Simulation summary

- CaAlAsO [P63mc]: r²SCAN vibrational free energy (50 K) 51 meV/atom, vibrational free energy (100 K) 49 meV/atom, vibrational free energy (200 K) 37 meV/atom, vibrational free energy (298 K) 16 meV/atom, vibrational free energy (600 K) -87 meV/atom, vibrational free energy (1000 K) -281 meV/atom
- RuSb [Pnma]: r²SCAN vibrational free energy (50 K) 28 meV/atom, vibrational free energy (100 K) 23 meV/atom, vibrational free energy (200 K) 3 meV/atom, vibrational free energy (298 K) -28 meV/atom, vibrational free energy (600 K) -169 meV/atom, vibrational free energy (1000 K) -414 meV/atom
- olivine CoPO₄: r2SCAN+U vibrational free energy (50 K) 90 meV/atom, vibrational free energy (100 K) 89 meV/atom, vibrational free energy (200 K) 82 meV/atom, vibrational free energy (298 K) 70 meV/atom, vibrational free energy (600 K) -1 meV/atom, vibrational free energy (1000 K) -146 meV/atom
- BiTiNbO₆ [#1]: r²SCAN vibrational free energy (50 K) 64 meV/atom, vibrational free energy (100 K) 62 meV/atom, vibrational free energy (200 K) 52 meV/atom, vibrational free energy (298 K) 34 meV/atom, vibrational free energy (600 K) -57 meV/atom, vibrational free energy (1000 K) -234 meV/atom
- Na₂PtTeO₆ [#163]: r²SCAN vibrational free energy (50 K) 68 meV/atom, vibrational free energy (100 K) 67 meV/atom, vibrational free energy (200 K) 58 meV/atom, vibrational free energy (298 K) 43 meV/atom, vibrational free energy (600 K) -41 meV/atom, vibrational free energy (1000 K) -207 meV/atom
- ZrAl4C4 [P-3m1]: r²SCAN vibrational free energy (50 K) 84 meV/atom, vibrational free energy (100 K) 83 meV/atom, vibrational free energy (200 K) 78 meV/atom, vibrational free energy (298 K) 67 meV/atom, vibrational free energy (600 K) 2 meV/atom, vibrational free energy (1000 K) -139 meV/atom
- BaCdSbF [#129]: r2SCAN+rVV10 vibrational free energy (50 K) 22 meV/atom, vibrational free energy (100 K) 15 meV/atom, vibrational free energy (200 K) -11 meV/atom, vibrational free energy (298 K) -49 meV/atom, vibrational free energy (600 K) -209 meV/atom, vibrational free energy (1000 K) -481 meV/atom
- La2HfO5 [Cmcm]: r²SCAN vibrational free energy (50 K) 54 meV/atom, vibrational free energy (100 K) 52 meV/atom, vibrational free energy (200 K) 40 meV/atom, vibrational free energy (298 K) 19 meV/atom, vibrational free energy (600 K) -83 meV/atom, vibrational free energy (1000 K) -274 meV/atom
- V₂OF₅ [#1]: r2SCAN+U vibrational free energy (50 K) 60 meV/atom, vibrational free energy (100 K) 59 meV/atom, vibrational free energy (200 K) 49 meV/atom, vibrational free energy (298 K) 32 meV/atom, vibrational free energy (600 K) -59 meV/atom, vibrational free energy (1000 K) -235 meV/atom
- Ca₃Mg₂Fe(CO₃)₆ [#2]: r2SCAN+U vibrational free energy (50 K) 105 meV/atom, vibrational free energy (100 K) 104 meV/atom, vibrational free energy (200 K) 96 meV/atom, vibrational free energy (298 K) 83 meV/atom, vibrational free energy (600 K) 11 meV/atom, vibrational free energy (1000 K) -132 meV/atom
- K₂ZnP₂O₇ [#136]: r²SCAN vibrational free energy (50 K) 81 meV/atom, vibrational free energy (100 K) 79 meV/atom, vibrational free energy (200 K) 68 meV/atom, vibrational free energy (298 K) 51 meV/atom, vibrational free energy (600 K) -37 meV/atom, vibrational free energy (1000 K) -205 meV/atom
- Cu₃(CO₃)₂(OH)₂ [#14]: r²SCAN vibrational free energy (50 K) 126 meV/atom, vibrational free energy (100 K) 124 meV/atom, vibrational free energy (200 K) 117 meV/atom, vibrational free energy (298 K) 103 meV/atom, vibrational free energy (600 K) 33 meV/atom, vibrational free energy (1000 K) -107 meV/atom
- La₂O₂(CO₃) [#15]: r²SCAN vibrational free energy (50 K) 80 meV/atom, vibrational free energy (100 K) 79 meV/atom, vibrational free energy (200 K) 68 meV/atom, vibrational free energy (298 K) 50 meV/atom, vibrational free energy (600 K) -40 meV/atom, vibrational free energy (1000 K) -211 meV/atom
- AgCdInSe3 [Cm]: r2SCAN+rVV10 vibrational free energy (50 K) 21 meV/atom, vibrational free energy (100 K) 13 meV/atom, vibrational free energy (200 K) -17 meV/atom, vibrational free energy (298 K) -58 meV/atom, vibrational free energy (600 K) -227 meV/atom, vibrational free energy (1000 K) -511 meV/atom
- AgBO₂ [#9]: r²SCAN vibrational free energy (50 K) 94 meV/atom, vibrational free energy (100 K) 90 meV/atom, vibrational free energy (200 K) 76 meV/atom, vibrational free energy (298 K) 56 meV/atom, vibrational free energy (600 K) -38 meV/atom, vibrational free energy (1000 K) -212 meV/atom
- Sr2ErMoO6 [P21/c]: r2SCAN+U vibrational free energy (50 K) 55 meV/atom, vibrational free energy (100 K) 53 meV/atom, vibrational free energy (200 K) 41 meV/atom, vibrational free energy (298 K) 20 meV/atom, vibrational free energy (600 K) -81 meV/atom, vibrational free energy (1000 K) -273 meV/atom
- Ba₃HfSn₂O₉ [#164]: r²SCAN vibrational free energy (50 K) 54 meV/atom, vibrational free energy (100 K) 52 meV/atom, vibrational free energy (200 K) 40 meV/atom, vibrational free energy (298 K) 19 meV/atom, vibrational free energy (600 K) -83 meV/atom, vibrational free energy (1000 K) -275 meV/atom
- CaBi₂ [#63]: r2SCAN+rVV10 vibrational free energy (50 K) 15 meV/atom, vibrational free energy (100 K) 5 meV/atom, vibrational free energy (200 K) -28 meV/atom, vibrational free energy (298 K) -74 meV/atom, vibrational free energy (600 K) -259 meV/atom, vibrational free energy (1000 K) -563 meV/atom
- SrMoN₃ [#1]: r²SCAN vibrational free energy (50 K) 70 meV/atom, vibrational free energy (100 K) 69 meV/atom, vibrational free energy (200 K) 59 meV/atom, vibrational free energy (298 K) 41 meV/atom, vibrational free energy (600 K) -47 meV/atom, vibrational free energy (1000 K) -219 meV/atom
- BaZrWO6 [P-31c]: r²SCAN vibrational free energy (50 K) 64 meV/atom, vibrational free energy (100 K) 61 meV/atom, vibrational free energy (200 K) 48 meV/atom, vibrational free energy (298 K) 28 meV/atom, vibrational free energy (600 K) -70 meV/atom, vibrational free energy (1000 K) -256 meV/atom
- Sr₇H₁₂Br₂ [#174]: r²SCAN vibrational free energy (50 K) 95 meV/atom, vibrational free energy (100 K) 92 meV/atom, vibrational free energy (200 K) 81 meV/atom, vibrational free energy (298 K) 63 meV/atom, vibrational free energy (600 K) -19 meV/atom, vibrational free energy (1000 K) -179 meV/atom
- Ni₂TiO₄ [#227]: r2SCAN+U vibrational free energy (50 K) 69 meV/atom, vibrational free energy (100 K) 68 meV/atom, vibrational free energy (200 K) 61 meV/atom, vibrational free energy (298 K) 47 meV/atom, vibrational free energy (600 K) -33 meV/atom, vibrational free energy (1000 K) -193 meV/atom
- Ba2TiOF6 [Cc]: r²SCAN vibrational free energy (50 K) 47 meV/atom, vibrational free energy (100 K) 44 meV/atom, vibrational free energy (200 K) 29 meV/atom, vibrational free energy (298 K) 5 meV/atom, vibrational free energy (600 K) -109 meV/atom, vibrational free energy (1000 K) -318 meV/atom
- Ba₄Fe₂S₄I₅ [#87]: r2SCAN+rVV10 vibrational free energy (50 K) 23 meV/atom, vibrational free energy (100 K) 16 meV/atom, vibrational free energy (200 K) -12 meV/atom, vibrational free energy (298 K) -51 meV/atom, vibrational free energy (600 K) -214 meV/atom, vibrational free energy (1000 K) -491 meV/atom
- CoRu₃ [#187]: r²SCAN vibrational free energy (50 K) 36 meV/atom, vibrational free energy (100 K) 34 meV/atom, vibrational free energy (200 K) 20 meV/atom, vibrational free energy (298 K) -5 meV/atom, vibrational free energy (600 K) -123 meV/atom, vibrational free energy (1000 K) -339 meV/atom
- CsAuSe₃ [#15]: r2SCAN+rVV10 vibrational free energy (50 K) 17 meV/atom, vibrational free energy (100 K) 8 meV/atom, vibrational free energy (200 K) -26 meV/atom, vibrational free energy (298 K) -71 meV/atom, vibrational free energy (600 K) -252 meV/atom, vibrational free energy (1000 K) -554 meV/atom
- RhBO₃ [#167]: r²SCAN vibrational free energy (50 K) 107 meV/atom, vibrational free energy (100 K) 107 meV/atom, vibrational free energy (200 K) 102 meV/atom, vibrational free energy (298 K) 93 meV/atom, vibrational free energy (600 K) 36 meV/atom, vibrational free energy (1000 K) -90 meV/atom
- pyrite-type FeSe₂: r²SCAN vibrational free energy (50 K) 41 meV/atom, vibrational free energy (100 K) 39 meV/atom, vibrational free energy (200 K) 27 meV/atom, vibrational free energy (298 K) 4 meV/atom, vibrational free energy (600 K) -105 meV/atom, vibrational free energy (1000 K) -309 meV/atom
- Bi₂ZnFeO₆ [#146]: r2SCAN+U vibrational free energy (50 K) 51 meV/atom, vibrational free energy (100 K) 48 meV/atom, vibrational free energy (200 K) 36 meV/atom, vibrational free energy (298 K) 14 meV/atom, vibrational free energy (600 K) -90 meV/atom, vibrational free energy (1000 K) -286 meV/atom
- CsHo₂Ag₃Te₅ [#63]: r2SCAN+rVV10 vibrational free energy (50 K) 15 meV/atom, vibrational free energy (100 K) 6 meV/atom, vibrational free energy (200 K) -28 meV/atom, vibrational free energy (298 K) -73 meV/atom, vibrational free energy (600 K) -256 meV/atom, vibrational free energy (1000 K) -559 meV/atom
- MnTi₂O₅ [#15]: r2SCAN+U vibrational free energy (50 K) 68 meV/atom, vibrational free energy (100 K) 67 meV/atom, vibrational free energy (200 K) 60 meV/atom, vibrational free energy (298 K) 45 meV/atom, vibrational free energy (600 K) -35 meV/atom, vibrational free energy (1000 K) -197 meV/atom
- Cu₂Ru₃O₈ [#12]: r²SCAN vibrational free energy (50 K) 68 meV/atom, vibrational free energy (100 K) 67 meV/atom, vibrational free energy (200 K) 59 meV/atom, vibrational free energy (298 K) 44 meV/atom, vibrational free energy (600 K) -37 meV/atom, vibrational free energy (1000 K) -200 meV/atom